First-principles data

r2SCAN+rVV10//rev-vdW-DF2 predicts that the surface reaction cyclo[C(C(C)(CH₃))CHCHC(CH₂)CHCH](a) → cyclo[C(C(C)(CH₃))CHCHC(CH)CHCH](a) + H(a) on the Ru(101̄1) facet (remark: the same calculation in rev-vdW-DF2 missed its lab check) has an activation barrier from the adsorbed reactant of 0.45 eV.